Computed values

When gaseous GaCpMe2 is calculated with PBE0-D3(BJ), the shortest Ga-C distance (centre to ligand) is 1.946 Å, the longest Ga-C distance (centre to ligand) is 3.187 Å, the intrinsic atomic orbital charge on the central Ga is 0.91 e and the Bader charge on the central Ga is 1.31 e.
We ran r2SCAN on rescaled PBEsol geometries on a free-standing [100] nanowire (d = 0.45 nm) of AlCo in Pm-3m, No. 221 (4-atom Al$_{2}$Co$_{2}$ repeat unit, axial transport at 300 K) (remark: not checked against measurements) and found that its ballistic conductance is 2.43 G₀, its ballistic conductance per cross-sectional area is 1.18 ×10¹⁵ S/m², its ratio to the bulk's ballistic conductance per area is 2.84, its ratio to the bulk's conductivity (at the same constant relaxation time) is 4.29 and its share of the ballistic conductance in the majority spin channel is 82 %.
We ran ωB97X-D3(BJ) on gaseous InCl2(SMe)⁺ (doublet, cation of: dichloro(methanethiolato)indium) and found that its Hirshfeld spin population on the methanethiolato ligand is 0.97.
When the reaction BH2I* → BHI* + H* on Mo(111) is calculated with r2SCAN+rVV10//rev-vdW-DF2 (remark: the same calculation in rev-vdW-DF2 missed its lab check; the path may rise further; only an estimate, as no saddle converged; a reactant or product has no intact minimum; further bonds break past the saddle), the energy of the transition state relative to the gas-phase reactant is -0.69 eV.
When HCO on Ni/Si-terminated NiSi(111) is calculated with rev-vdW-DF2 (remark: this method missed its lab check), the formation energy (against CH4(g), H2O(g) and H2(g)) is 0.62 eV.
We ran ωB97X-D3(BJ) on gaseous Sn(nBu)Cl3⁺ (doublet, cation of: butyltrichlorotin) and found that its Hirshfeld charge on the Sn atom is 0.65 e, its Hirshfeld charge on the butyl ligand is 0.46 e, its Hirshfeld charge on each Cl atom is -0.04 e, its Hirshfeld spin population on the Sn atom is 0.16, its Hirshfeld spin population on the butyl ligand is 0.64 and its Hirshfeld spin population on each Cl atom is 0.06.
We ran RPBE//rev-vdW-DF2 on the reaction Mo(N(CH3)2)* → Mo(CH3NCH2)* + H* on Mo/N-terminated β-Mo2N(001) (remark: the barrier may be too low, as DFT didn't follow the whole path) and found that its activation barrier from the adsorbed reactant is 0.54 eV.
We ran CCSD(T)//ωB97X-D3(BJ) on the gas-phase dissociative ionization e⁻ + AlMe2(iPr) → AlMe(iPr)⁺ + CH3 + 2 e⁻ (remark: not checked against measurements) and found that its thermochemical threshold energy at 0 K is 9.59 eV.